Relaxed structures from a DFT study of the etch step *ZrF4 + HF(g) → *ZrF4-F + H (on 1 O) (HF splitting its H-F bond) on fluorinated monoclinic ZrO2(-111), with 18.0 F per nm²

They can include metastable forms, forms that only their symmetry keeps from distorting, and reference structures, such as a clean host or a free molecule. Many lattices were held, and may come from another functional. Learned potentials proposed many of the starting structures, and made any amorphous part.

A slab (49 F, 1 H, 48 O and 36 Zr atoms), relaxed in r2SCAN+rVV10 with the first 48 atoms held:
134
Lattice="11.9703 0 0 -4.9808 11.1149 0 0 0 25" pbc="T T F"
F 9.416 1.998 6.005
F 3.769 5.708 6.004
F -1.879 9.416 6
F 6.556 1.361 6.582
F 0.907 5.067 6.582
F 7.224 8.771 6.582
F 2.499 2.951 6.812
F 8.819 6.657 6.812
F 3.168 10.36 6.813
F -0.054 2.424 6.918
F 6.268 6.127 6.92
F 0.618 9.832 6.919
F 1.662 0.015 7.116
F 7.983 3.722 7.116
F 2.332 7.427 7.116
F 10.669 0.321 7.457
F 5.018 4.027 7.457
F -0.633 7.733 7.457
Zr 9.733 2.516 7.792
Zr 4.082 6.221 7.793
Zr -1.568 9.925 7.79
O 4.276 0.652 7.855
O -1.375 4.358 7.854
O 4.945 8.062 7.856
Zr 6.382 0.217 8.083
Zr 0.73 3.923 8.081
Zr 7.05 7.628 8.082
Zr 3.832 2.529 8.253
Zr -1.818 6.235 8.253
Zr 4.502 9.94 8.254
F 8.421 0.907 8.529
F 2.77 4.612 8.528
F -2.88 8.319 8.529
Zr 0.496 0.382 8.725
Zr 6.815 4.087 8.724
Zr 1.165 7.793 8.724
F 1.828 2.098 8.913
F 8.149 5.802 8.914
F 2.499 9.507 8.915
O 5.924 2.207 8.965
O 0.273 5.912 8.964
O 6.593 9.617 8.966
O -0.662 2.122 9.224
O 5.658 5.827 9.225
O 0.008 9.533 9.225
O 8.57 3.279 9.473
O 2.92 6.984 9.473
O -2.73 10.69 9.473
O 3.838 2.975 10.207
O -1.788 6.677 10.197
O 4.547 10.4 10.216
O 6.644 0.265 10.525
O 1.012 3.933 10.542
O 7.352 7.649 10.485
O 0.226 0.268 10.81
O 6.541 4.004 10.839
O 0.891 7.694 10.842
Zr -0.079 5.701 11.119
Zr 6.293 9.397 11.075
Zr 5.515 2.051 11.151
O -1.421 4.152 11.233
O 4.929 7.861 11.189
O 4.224 0.466 11.331
Zr 6.025 6.071 11.339
Zr -0.305 2.338 11.389
Zr 0.377 9.785 11.36
Zr 8.606 3.566 11.527
Zr 2.946 7.239 11.53
O 9.713 1.701 11.638
O 4.077 5.445 11.592
O -1.568 9.15 11.621
Zr -2.71 10.952 11.567
Zr 8.378 0.165 11.722
Zr -2.861 7.566 11.75
Zr 2.762 3.871 11.803
O 8.084 5.624 12.04
O 2.434 9.34 12.002
O 1.767 1.892 12.067
O 7.3 1.989 12.374
O 1.69 5.672 12.392
O -3.99 9.345 12.363
O 4.462 2.943 12.703
O -1.153 6.591 12.664
O 5.05 9.935 12.774
H 4.598 9.068 12.873
F 11.713 0.493 13.329
O -0.232 2.907 13.38
O 6.124 6.492 13.408
O 0.535 10.223 13.412
O 3.5 7.673 13.544
O 8.948 3.826 13.628
O 2.494 0.011 13.749
O 8.173 0.043 13.882
O -3.187 7.399 13.903
F 0.919 7.568 13.904
O 2.354 3.681 13.967
F 6.425 3.864 14.101
Zr 1.345 1.79 14.156
Zr 7.811 5.555 14.181
Zr 2.236 9.288 14.155
F -0.065 5.081 14.434
F 5.563 1.469 14.48
Zr 7.699 2.054 14.617
Zr -1.094 7.075 14.598
Zr 4.379 3.395 14.716
F 6.405 8.887 14.749
Zr 1.955 5.701 14.827
O -1.359 8.976 14.756
Zr -3.425 9.385 14.779
O 9.753 1.703 14.938
O 4.028 5.367 14.891
Zr 5.303 10.914 14.859
Zr -1.431 3.533 15.141
Zr 4.932 7.182 15.119
Zr -0.606 10.881 15.203
F 4.034 9.295 15.341
F 3.191 1.788 15.392
F -2.336 5.613 15.426
F -4.55 11.091 15.432
F 0.338 2.471 15.781
F 6.68 6.033 15.783
F 2.723 7.329 15.823
F 1.077 9.629 15.785
F 8.274 3.606 15.888
F 0.254 6.746 16.068
F 7.435 1.038 16.197
F -2.367 10.542 16.241
F -3.516 8.25 16.324
F 5.359 3.273 16.355
F 1.882 4.629 16.38
F 5.31 10.856 16.738
F 4.881 0.42 16.89
F -1.225 3.956 16.969
F 5.099 7.56 16.958
